DFT results

Crystal	Symmetry	Method	Formation enthalpy [eV per atom]
KLaHfTiO$_{6}$	F$\bar{4}$3m, #216	rSCAN	-3.37